{"compound": "underdense amorphous InGaZnO₄ of density 5.24 g/cm³", "system": "O atom (bonded to 2 In and 1 Ga; 3.76 Å from the defect) at an O vacancy holding one H (charge -1; as H on metal; the missing O was bonded to 2 In and 1 Zn; nearest metals In at 1.6 Å, In at 1.8 Å, Zn at 2.2 Å, Zn at 2.6 Å and In at 3.4 Å)", "method": "LAK on r2SCAN geometries", "remark": "such values missed their lab check; a learned potential made the glass; metals trap two of the electrons, and in HSE06 such forms are almost never as stable as charge +1", "quadrupole coupling C_Q of ¹⁷O [MHz]": 6.16}